DFT results

compound & space group & system & method & result & experiment \\
\hline
AsLiMg4Sb2 & #166 & - & r2SCAN & net magnetic moment μ 0.00 μ_B/atom & - \\
B2NaO6Rb2Sc & #164 & - & HSE06 & calculated band gap E_g 5.62 eV & - \\
calcium lead oxide CaPb4O5 & #87 & - & r2SCAN & density 8.52 g/cc; decomposition energy ΔE_d (compound minus competing phases) 89 meV atom⁻¹; cohesive energy 4.31 eV per atom & - \\
intermetallic TiTcAl6 & #123 & - & r2SCAN & formation energy -0.44 eV per atom & - \\
B2Li3O6Sc & #1 & - & HSE06 & net magnetic moment μ 0.00 μ_B/atom & - \\
scandium rhodium hydride ScRh3H4 & #221 & - & r2SCAN & density 8.80 g/cc; cohesive energy 4.09 eV per atom; density of states at the Fermi energy 0.348 per eV per atom & - \\
AsBiO4 & #141 & - & HSE06 & calculated E_g (direct) 4.92 eV & - \\
strontium gallium oxide SrGa2O4 & #4 & - & r2SCAN & CBM effective mass 0.38 m₀ & - \\
intermetallic Li3Pd2Pt & #164 & - & r2SCAN & atomic volume 12.8 Å³/atom & - \\
Na3Hg6Sn4F23 & P1 & - & r2SCAN & calculated Kane energy at the minimum direct band gap 1.83 eV & - \\
lithium cadmium gallium fluoride LiCdGaF6 & #163 & - & r2SCAN, an upper bound & polar well depth 0.0 meV atom⁻¹; energy barrier for polarization reversal 0.0 meV atom⁻¹ & - \\
BaClO2Sb & #63 & - & HSE06+D3 & net magnetic moment μ 0.00 μ_B/atom & - \\
g-C3N4 & #187 & - & r2SCAN+rVV10 & density 2.52 g/cc; decomposition energy ΔE_d (compound minus competing phases) 329 meV atom⁻¹; cohesive energy 5.74 eV per atom & C3N4 (cubic (c-C3N4), primitive): density = 2.62 g/cm³ (X-ray density, recovered to ambient, X-ray diffraction) \\
potassium molybdenum telluride KMo3Te3 & #176 & wavelength: 633, thickness: 10 & r2SCAN+rVV10 & b* component in CIE L*a*b* color space -3; metric chroma (C*) 3; flat-surface absorptance averaged over the solar spectrum 61 %; luminous transmittance T_lum at a film thickness of 10 nm 33 %; hyperbolic bandwidth 0.30 eV & - \\
lithium aluminum arsenide Li3AlAs2 & #72 & - & r2SCAN & atomic volume 17.8 Å³/atom & - \\
zirconium tin oxide ZrSn2O6 & #162 & - & HSE06 & calculated band gap E_g 5.02 eV & - \\